Calculated properties

According to r2SCAN, Cu3TaTe4 (Fmm2) has a modulus of rigidity of 22 GPa and a Young's modulus of 55 GPa.
According to MPB, on r2SCAN+rVV10 with the gap of HSE06, BeSiB2S6 (C2) has a short-wavelength limit of anomalous group-velocity dispersion in a waveguide of 604 nm.
At the BSE on r2SCAN level, Al9O12(NO2)F2 (P-1) shows a linear dichroism in N K-edge XAS of 22.63 Mb and a BSE core-exciton binding energy of the first N K-edge peak of 7.6 eV.
According to r2SCAN+U+rVV10, CaCu2O3 (Pmmn) has a bulk modulus of 58 GPa.